Relaxed structures from a DFT study of Na on Zn's site at the threading edge (a-type) dislocation in ZnO (P63mc)

They can include metastable forms and reference structures, such as a clean host or a free molecule. Learned potentials proposed many of the starting structures, and made any amorphous part.

The defect in the dipole's cell (NaO340Zn339, net moment 1 μB), relaxed in r2SCAN:
680
Lattice="27.3351 0 0 1.646 28.0585 -0.0001 0 0 10.4225" pbc="T T T"
Zn 6.302 9.128 0.007
Zn 7.697 12.091 0
Zn 6.139 14.88 0
Zn 9.261 14.917 0
Zn 4.564 17.673 0.001
Zn 10.829 17.727 0.002
Zn 7.69 17.753 0.003
Zn 6.06 20.537 0
Zn 12.461 20.508 0
Zn 9.266 20.558 0.001
Zn 22.912 25.49 0.004
O 9.194 9.285 1.931
O 10.802 12.026 1.946
O 21.368 14.157 1.942
O 24.423 14.173 1.942
O 22.895 16.964 1.925
O 19.919 17.166 1.938
O 25.869 17.198 1.938
O 21.525 19.954 1.865
O 24.262 19.96 1.862
O 20.914 22.867 1.918
O 24.903 22.876 1.917
O 19.589 0.191 1.983
O 22.957 0.179 1.982
O 16.18 0.324 1.98
O 26.382 0.29 1.98
O 2.498 0.462 1.981
O 12.753 0.512 1.982
O 5.94 0.639 1.987
O 9.338 0.658 1.988
O 21.28 2.897 1.977
O 24.652 2.918 1.978
O 0.734 3.032 1.978
O 17.914 2.954 1.978
O 14.512 3.099 1.979
O 4.187 3.226 1.984
O 11.076 3.313 1.986
O 7.643 3.451 1.999
O 22.958 5.636 1.972
O 19.632 5.662 1.972
O 26.301 5.686 1.973
O 2.354 5.825 1.975
O 16.297 5.758 1.972
O 12.915 5.933 1.974
O 5.805 6.102 1.987
O 9.448 6.244 1.994
O 18.159 8.54 1.963
O 21.329 8.453 1.963
O 24.515 8.464 1.963
O 27.672 8.581 1.962
O 15.043 8.705 1.962
O 3.405 8.796 1.959
O 12.026 8.922 1.95
O 6.27 9.175 1.95
O 22.903 11.291 1.955
O 19.808 11.352 1.957
O 25.991 11.381 1.956
O 16.759 11.535 1.959
O 1.682 11.606 1.957
O 13.754 11.752 1.957
O 4.634 11.917 1.952
O 7.693 12.108 1.954
O 18.352 14.362 1.952
O 27.431 14.413 1.951
O 15.353 14.59 1.959
O 3.076 14.698 1.958
O 12.355 14.809 1.958
O 6.132 14.89 1.961
O 9.263 14.925 1.961
O 16.945 17.427 1.958
O 1.505 17.494 1.958
O 13.922 17.612 1.963
O 4.562 17.677 1.964
O 10.83 17.73 1.965
O 7.69 17.754 1.967
O 18.651 20.25 1.959
O 27.145 20.283 1.96
O 2.894 20.438 1.962
O 15.595 20.395 1.961
O 6.064 20.529 1.967
O 12.457 20.503 1.967
O 9.266 20.551 1.969
O 17.607 23.018 1.972
O 28.231 23.035 1.972
O 4.265 23.197 1.972
O 14.265 23.183 1.972
O 7.61 23.275 1.974
O 10.938 23.269 1.974
O 22.912 25.472 2
O 19.482 25.622 1.985
O 26.354 25.616 1.984
O 2.464 25.779 1.977
O 16.063 25.793 1.978
O 5.892 25.938 1.98
O 12.661 25.947 1.98
O 9.282 25.996 1.981
Zn 22.898 18.801 2.536
Na 22.909 21.78 2.479
Zn 19.585 2.07 2.596
Zn 22.968 2.059 2.597
Zn 16.18 2.203 2.597
Zn 26.385 2.168 2.597
Zn 2.501 2.345 2.598
Zn 12.749 2.399 2.597
Zn 5.961 2.531 2.6
Zn 9.332 2.551 2.601
Zn 17.943 4.827 2.596
Zn 21.288 4.768 2.598
Zn 24.638 4.791 2.598
Zn 0.687 4.904 2.598
Zn 14.57 4.972 2.595
Zn 4.126 5.096 2.601
Zn 11.131 5.188 2.603
Zn 7.642 5.351 2.606
Zn 19.718 7.524 2.601
Zn 22.924 7.5 2.601
Zn 26.127 7.545 2.601
Zn 16.549 7.611 2.6
Zn 1.944 7.656 2.601
Zn 13.451 7.743 2.598
Zn 4.987 7.834 2.602
Zn 10.464 7.933 2.597
Zn 21.337 10.308 2.6
Zn 24.475 10.319 2.6
Zn 18.223 10.394 2.601
Zn 27.58 10.433 2.6
Zn 3.274 10.646 2.595
Zn 15.176 10.558 2.598
Zn 12.172 10.768 2.59
Zn 6.222 11.01 2.611
Zn 9.229 11.104 2.604
Zn 22.902 13.136 2.593
Zn 19.795 13.197 2.594
Zn 26.006 13.227 2.593
Zn 16.771 13.388 2.596
Zn 1.688 13.458 2.593
Zn 13.771 13.605 2.594
Zn 4.669 13.76 2.603
Zn 7.709 13.942 2.611
Zn 10.773 13.862 2.603
Zn 21.343 15.991 2.579
Zn 24.459 16.007 2.578
Zn 18.342 16.208 2.592
Zn 27.457 16.259 2.591
Zn 15.363 16.446 2.597
Zn 3.098 16.548 2.601
Zn 6.15 16.737 2.609
Zn 12.338 16.657 2.603
Zn 9.254 16.773 2.609
Zn 20.021 19.012 2.572
Zn 25.778 19.044 2.573
Zn 1.407 19.349 2.595
Zn 17.068 19.283 2.592
Zn 4.504 19.534 2.601
Zn 13.994 19.468 2.598
Zn 7.671 19.612 2.603
Zn 10.849 19.587 2.602
Zn 19.286 22.055 2.567
Zn 26.544 22.093 2.57
Zn 15.907 22.245 2.585
Zn 2.609 22.29 2.587
Zn 5.953 22.394 2.594
Zn 9.273 22.417 2.597
Zn 12.584 22.366 2.593
Zn 21.157 24.664 2.58
Zn 24.669 24.673 2.58
Zn 17.737 24.888 2.582
Zn 28.109 24.905 2.583
Zn 4.212 25.071 2.592
Zn 7.6 25.148 2.597
Zn 10.961 25.142 2.597
Zn 14.329 25.056 2.592
Zn 22.915 27.367 2.591
Zn 19.5 27.493 2.597
Zn 26.34 27.486 2.598
Zn 2.456 27.658 2.594
Zn 16.071 27.675 2.594
Zn 5.903 27.821 2.596
Zn 12.661 27.83 2.597
Zn 9.289 27.877 2.601
Zn 7.769 8.336 2.769
O 10.491 7.927 4.549
O 21.341 15.979 4.533
O 24.466 15.995 4.533
O 22.902 18.763 4.476
O 20.058 19.025 4.534
O 25.744 19.063 4.537
O 19.584 2.086 4.586
O 22.971 2.076 4.585
O 16.182 2.213 4.586
O 26.383 2.183 4.586
O 2.499 2.366 4.587
O 12.748 2.413 4.589
O 5.954 2.535 4.595
O 9.334 2.552 4.595
O 17.945 4.84 4.578
O 21.289 4.781 4.578
O 24.638 4.807 4.579
O 0.684 4.921 4.58
O 14.573 4.984 4.58
O 4.125 5.114 4.588
O 11.124 5.204 4.591
O 7.628 5.314 4.606
O 19.721 7.528 4.568
O 22.925 7.506 4.569
O 16.556 7.612 4.565
O 26.127 7.552 4.567
O 1.946 7.661 4.564
O 13.464 7.74 4.56
O 4.992 7.838 4.56
O 7.798 8.04 4.614
O 21.336 10.307 4.564
O 24.479 10.318 4.563
O 18.221 10.39 4.565
O 27.589 10.429 4.564
O 3.285 10.644 4.562
O 15.175 10.552 4.565
O 12.171 10.77 4.556
O 6.248 10.956 4.562
O 9.216 11.064 4.55
O 22.904 13.13 4.554
O 19.789 13.191 4.556
O 26.017 13.22 4.556
O 16.766 13.383 4.563
O 1.699 13.454 4.561
O 13.763 13.598 4.564
O 4.687 13.737 4.564
O 10.761 13.845 4.561
O 7.712 13.919 4.565
O 18.354 16.21 4.557
O 27.448 16.263 4.557
O 15.365 16.437 4.568
O 3.101 16.535 4.568
O 12.333 16.646 4.569
O 6.153 16.724 4.571
O 9.251 16.762 4.571
O 1.388 19.339 4.566
O 17.09 19.272 4.565
O 4.495 19.525 4.574
O 14.003 19.459 4.573
O 7.667 19.607 4.576
O 10.851 19.581 4.576
O 19.334 22.036 4.602
O 26.498 22.078 4.601
O 15.928 22.242 4.585
O 2.588 22.29 4.585
O 5.945 22.397 4.582
O 9.272 22.42 4.582
O 12.591 22.366 4.582
O 21.193 24.651 4.599
O 24.636 24.663 4.598
O 17.743 24.895 4.583
O 28.104 24.916 4.582
O 4.208 25.084 4.584
O 14.332 25.065 4.584
O 7.598 25.159 4.585
O 10.962 25.152 4.585
O 22.916 27.39 4.589
O 19.507 27.486 4.594
O 26.334 27.484 4.593
O 2.454 27.678 4.586
O 16.072 27.688 4.587
O 5.9 27.836 4.588
O 12.662 27.84 4.589
O 9.289 27.888 4.59
O 22.911 21.686 4.903
Zn 9.386 6.301 5.145
Zn 19.588 0.202 5.204
Zn 22.957 0.192 5.204
Zn 16.189 0.327 5.201
Zn 26.372 0.298 5.201
Zn 2.495 0.482 5.201
Zn 12.757 0.528 5.2
Zn 5.939 0.648 5.203
Zn 9.341 0.666 5.203
Zn 21.279 2.907 5.202
Zn 24.651 2.932 5.2
Zn 0.731 3.047 5.198
Zn 17.913 2.966 5.199
Zn 14.513 3.111 5.196
Zn 4.188 3.243 5.197
Zn 11.072 3.334 5.194
Zn 7.644 3.433 5.199
Zn 22.957 5.64 5.197
Zn 19.63 5.664 5.195
Zn 26.304 5.691 5.192
Zn 2.364 5.83 5.181
Zn 16.29 5.759 5.187
Zn 12.894 5.935 5.17
Zn 5.833 6.116 5.162
Zn 21.328 8.448 5.201
Zn 18.161 8.532 5.199
Zn 24.514 8.459 5.201
Zn 27.672 8.571 5.2
Zn 15.052 8.692 5.198
Zn 3.403 8.788 5.199
Zn 12.048 8.917 5.194
Zn 6.302 9.128 5.218
Zn 9.207 9.252 5.202
Zn 19.805 11.343 5.203
Zn 22.904 11.282 5.203
Zn 25.997 11.371 5.203
Zn 16.758 11.526 5.201
Zn 1.688 11.598 5.2
Zn 13.756 11.742 5.2
Zn 4.652 11.893 5.203
Zn 10.797 12.009 5.2
Zn 7.697 12.091 5.212
Zn 21.366 14.148 5.199
Zn 24.43 14.163 5.199
Zn 18.349 14.358 5.198
Zn 27.437 14.41 5.197
Zn 15.347 14.579 5.202
Zn 3.09 14.683 5.203
Zn 12.347 14.798 5.206
Zn 6.139 14.88 5.212
Zn 9.262 14.918 5.212
Zn 22.898 16.96 5.156
Zn 19.938 17.182 5.183
Zn 25.853 17.218 5.184
Zn 16.947 17.419 5.205
Zn 1.506 17.488 5.207
Zn 13.921 17.604 5.21
Zn 4.564 17.673 5.213
Zn 10.829 17.727 5.214
Zn 7.69 17.753 5.215
Zn 21.589 20.006 5.235
Zn 24.202 20.029 5.231
Zn 18.674 20.25 5.194
Zn 27.126 20.29 5.195
Zn 2.881 20.444 5.212
Zn 15.61 20.397 5.21
Zn 6.058 20.536 5.212
Zn 12.463 20.506 5.212
Zn 9.267 20.557 5.212
Zn 17.672 23.023 5.202
Zn 28.17 23.046 5.202
Zn 4.244 23.212 5.206
Zn 14.288 23.193 5.205
Zn 7.604 23.288 5.207
Zn 10.944 23.281 5.207
Zn 22.912 25.494 5.193
Zn 19.516 25.589 5.196
Zn 26.32 25.587 5.195
Zn 2.449 25.794 5.201
Zn 16.078 25.803 5.2
Zn 5.886 25.954 5.203
Zn 9.283 26.009 5.205
Zn 12.668 25.959 5.203
Zn 21.153 22.781 5.257
Zn 24.669 22.794 5.257
O 9.194 9.285 7.142
O 22.895 16.946 7.103
O 19.934 17.18 7.144
O 25.852 17.215 7.145
O 19.588 0.189 7.194
O 22.959 0.177 7.194
O 16.188 0.31 7.193
O 26.375 0.277 7.192
O 2.495 0.458 7.192
O 12.757 0.508 7.194
O 5.939 0.636 7.199
O 9.338 0.656 7.199
O 21.28 2.894 7.189
O 24.653 2.917 7.189
O 0.731 3.027 7.19
O 17.914 2.953 7.189
O 14.515 3.094 7.191
O 4.186 3.224 7.196
O 11.077 3.311 7.198
O 7.643 3.45 7.211
O 22.958 5.634 7.183
O 19.632 5.66 7.183
O 26.301 5.685 7.184
O 2.352 5.823 7.186
O 16.297 5.758 7.183
O 12.916 5.931 7.185
O 5.804 6.101 7.199
O 9.449 6.242 7.205
O 18.159 8.54 7.175
O 21.328 8.452 7.175
O 24.515 8.464 7.174
O 27.672 8.581 7.174
O 15.043 8.705 7.173
O 3.404 8.796 7.17
O 12.026 8.922 7.162
O 6.27 9.176 7.161
O 22.903 11.29 7.166
O 19.808 11.352 7.168
O 25.991 11.381 7.167
O 16.76 11.538 7.171
O 1.681 11.609 7.169
O 13.754 11.753 7.168
O 4.634 11.918 7.164
O 10.802 12.026 7.158
O 7.693 12.108 7.165
O 21.368 14.156 7.155
O 24.424 14.172 7.155
O 18.355 14.368 7.165
O 27.427 14.421 7.163
O 15.354 14.592 7.17
O 3.075 14.7 7.169
O 12.355 14.81 7.169
O 6.131 14.891 7.173
O 9.263 14.926 7.172
O 16.949 17.431 7.171
O 1.5 17.499 7.171
O 13.925 17.613 7.174
O 4.559 17.678 7.176
O 10.831 17.731 7.177
O 7.689 17.755 7.178
O 21.556 20.041 7.163
O 24.224 20.055 7.165
O 18.656 20.251 7.153
O 27.138 20.285 7.153
O 2.887 20.439 7.175
O 15.601 20.397 7.174
O 6.061 20.529 7.179
O 12.459 20.503 7.178
O 9.266 20.551 7.18
O 21.131 22.783 7.245
O 24.695 22.794 7.243
O 17.661 23.01 7.186
O 28.181 23.028 7.185
O 4.249 23.193 7.186
O 14.283 23.179 7.186
O 7.606 23.273 7.187
O 10.943 23.268 7.187
O 22.913 25.494 7.189
O 19.512 25.582 7.189
O 26.326 25.578 7.189
O 2.452 25.77 7.189
O 16.075 25.784 7.19
O 5.888 25.934 7.191
O 12.666 25.943 7.192
O 9.282 25.994 7.193
Zn 22.897 18.751 7.742
Zn 22.908 21.668 7.7
Zn 19.583 2.068 7.808
Zn 22.97 2.057 7.809
Zn 16.183 2.193 7.807
Zn 26.382 2.158 7.808
Zn 2.499 2.341 7.809
Zn 12.751 2.396 7.808
Zn 5.96 2.53 7.811
Zn 9.333 2.55 7.812
Zn 17.943 4.826 7.808
Zn 21.288 4.766 7.809
Zn 24.639 4.789 7.809
Zn 0.685 4.9 7.809
Zn 14.571 4.969 7.806
Zn 4.126 5.095 7.812
Zn 11.132 5.186 7.814
Zn 7.642 5.35 7.817
Zn 19.718 7.523 7.812
Zn 22.924 7.499 7.812
Zn 26.127 7.544 7.812
Zn 16.549 7.61 7.811
Zn 1.943 7.655 7.812
Zn 13.452 7.742 7.809
Zn 4.987 7.834 7.813
Zn 10.464 7.932 7.808
Zn 21.337 10.307 7.811
Zn 24.475 10.318 7.811
Zn 18.223 10.394 7.812
Zn 27.581 10.433 7.811
Zn 3.273 10.647 7.806
Zn 15.177 10.559 7.809
Zn 12.173 10.768 7.801
Zn 6.221 11.011 7.822
Zn 9.229 11.105 7.815
Zn 22.902 13.135 7.804
Zn 19.794 13.197 7.805
Zn 26.007 13.227 7.804
Zn 16.774 13.392 7.806
Zn 1.685 13.463 7.803
Zn 13.772 13.607 7.805
Zn 4.668 13.761 7.814
Zn 7.709 13.943 7.822
Zn 10.773 13.863 7.815
Zn 21.345 15.99 7.793
Zn 24.456 16.006 7.792
Zn 18.354 16.218 7.8
Zn 27.443 16.271 7.799
Zn 15.368 16.448 7.808
Zn 3.093 16.55 7.812
Zn 6.148 16.739 7.82
Zn 12.339 16.659 7.814
Zn 9.253 16.774 7.82
Zn 20.03 19.022 7.784
Zn 25.766 19.059 7.786
Zn 17.081 19.289 7.807
Zn 1.392 19.356 7.81
Zn 4.498 19.537 7.812
Zn 14 19.471 7.809
Zn 7.669 19.614 7.814
Zn 10.851 19.589 7.813
Zn 19.344 22.029 7.76
Zn 26.488 22.069 7.761
Zn 15.938 22.245 7.789
Zn 2.579 22.29 7.791
Zn 5.944 22.394 7.803
Zn 9.273 22.417 7.807
Zn 12.595 22.366 7.802
Zn 21.197 24.667 7.799
Zn 24.632 24.676 7.797
Zn 17.749 24.881 7.8
Zn 28.097 24.898 7.8
Zn 4.206 25.068 7.803
Zn 7.598 25.147 7.808
Zn 10.963 25.141 7.808
Zn 14.335 25.054 7.803
Zn 22.916 27.376 7.809
Zn 19.507 27.468 7.803
Zn 26.333 27.462 7.803
Zn 2.453 27.652 7.805
Zn 16.074 27.668 7.805
Zn 5.901 27.818 7.807
Zn 12.662 27.827 7.808
Zn 9.29 27.875 7.812
Zn 7.769 8.337 7.981
O 21.344 15.979 9.749
O 24.463 15.995 9.748
O 22.902 18.731 9.679
O 20.03 19.014 9.739
O 25.77 19.053 9.742
O 19.584 2.086 9.797
O 22.971 2.076 9.797
O 16.182 2.214 9.796
O 26.384 2.184 9.795
O 2.499 2.366 9.798
O 12.748 2.414 9.8
O 5.954 2.536 9.806
O 9.334 2.552 9.806
O 17.945 4.84 9.79
O 21.289 4.78 9.789
O 24.638 4.807 9.79
O 0.684 4.921 9.791
O 14.573 4.984 9.791
O 4.125 5.114 9.799
O 11.124 5.204 9.802
O 7.628 5.315 9.816
O 19.721 7.528 9.779
O 22.925 7.506 9.78
O 16.556 7.612 9.777
O 26.127 7.551 9.778
O 1.946 7.661 9.775
O 13.464 7.74 9.771
O 4.992 7.837 9.771
O 10.491 7.927 9.76
O 7.798 8.04 9.825
O 21.336 10.306 9.775
O 24.48 10.317 9.775
O 18.221 10.389 9.776
O 27.589 10.428 9.775
O 3.285 10.644 9.772
O 15.174 10.551 9.776
O 12.171 10.77 9.768
O 6.248 10.956 9.773
O 9.216 11.064 9.761
O 22.904 13.129 9.765
O 19.788 13.19 9.768
O 26.018 13.218 9.767
O 16.765 13.381 9.774
O 1.7 13.453 9.772
O 13.762 13.598 9.775
O 4.688 13.736 9.775
O 10.761 13.845 9.773
O 7.713 13.919 9.776
O 18.354 16.207 9.766
O 27.449 16.261 9.766
O 15.364 16.436 9.779
O 3.103 16.534 9.779
O 12.332 16.646 9.78
O 6.153 16.724 9.782
O 9.251 16.761 9.782
O 1.394 19.339 9.783
O 17.082 19.273 9.782
O 4.498 19.525 9.785
O 13.999 19.459 9.785
O 7.668 19.607 9.787
O 10.849 19.581 9.787
O 22.908 21.667 9.816
O 19.298 22.021 9.771
O 26.536 22.063 9.77
O 15.921 22.243 9.788
O 2.595 22.291 9.788
O 5.947 22.397 9.791
O 9.272 22.42 9.792
O 12.589 22.367 9.791
O 21.193 24.678 9.799
O 24.638 24.691 9.798
O 17.744 24.897 9.796
O 28.103 24.918 9.796
O 4.208 25.086 9.794
O 14.332 25.066 9.794
O 7.598 25.16 9.796
O 10.962 25.153 9.796
O 22.916 27.388 9.807
O 19.504 27.488 9.797
O 26.336 27.487 9.797
O 2.455 27.679 9.796
O 16.072 27.689 9.797
O 5.9 27.837 9.799
O 12.661 27.841 9.799
O 9.289 27.889 9.801
Zn 19.585 0.201 10.414
Zn 22.959 0.191 10.414
Zn 16.189 0.328 10.41
Zn 26.373 0.299 10.411
Zn 2.495 0.482 10.412
Zn 12.757 0.528 10.411
Zn 5.939 0.648 10.414
Zn 9.341 0.666 10.414
Zn 21.279 2.906 10.412
Zn 24.652 2.932 10.411
Zn 0.731 3.048 10.408
Zn 17.913 2.966 10.41
Zn 14.513 3.111 10.406
Zn 4.188 3.243 10.408
Zn 11.072 3.334 10.405
Zn 7.644 3.433 10.41
Zn 22.957 5.639 10.407
Zn 19.63 5.664 10.406
Zn 26.304 5.691 10.403
Zn 2.364 5.83 10.392
Zn 16.29 5.759 10.398
Zn 12.894 5.935 10.38
Zn 5.834 6.116 10.373
Zn 9.386 6.301 10.356
Zn 21.328 8.447 10.412
Zn 18.161 8.531 10.411
Zn 24.514 8.459 10.412
Zn 27.672 8.571 10.411
Zn 15.052 8.691 10.409
Zn 3.403 8.788 10.41
Zn 12.048 8.917 10.405
Zn 9.207 9.252 10.413
Zn 19.805 11.342 10.415
Zn 22.904 11.281 10.415
Zn 25.997 11.37 10.414
Zn 16.757 11.525 10.412
Zn 1.688 11.598 10.411
Zn 13.756 11.741 10.411
Zn 4.652 11.893 10.414
Zn 10.797 12.009 10.411
Zn 21.365 14.145 10.409
Zn 24.431 14.161 10.408
Zn 18.348 14.357 10.408
Zn 27.438 14.409 10.407
Zn 15.346 14.578 10.413
Zn 3.09 14.682 10.414
Zn 12.347 14.797 10.417
Zn 22.898 16.951 10.402
Zn 19.935 17.178 10.399
Zn 25.854 17.214 10.399
Zn 16.947 17.417 10.412
Zn 1.506 17.486 10.414
Zn 13.92 17.604 10.42
Zn 21.586 19.992 10.38
Zn 24.202 20.017 10.376
Zn 18.668 20.247 10.416
Zn 27.131 20.285 10.419
Zn 2.886 20.447 10.419
Zn 15.603 20.4 10.417
Zn 21.082 22.793 10.415
Zn 24.747 22.809 10.415
Zn 17.663 23.022 10.411
Zn 28.18 23.045 10.412
Zn 4.247 23.213 10.413
Zn 14.285 23.194 10.413
Zn 7.605 23.289 10.417
Zn 10.944 23.282 10.416
Zn 19.515 25.596 10.419
Zn 26.322 25.596 10.419
Zn 2.45 25.795 10.412
Zn 16.077 25.804 10.412
Zn 5.887 25.955 10.414
Zn 9.283 26.01 10.416
Zn 12.668 25.96 10.414
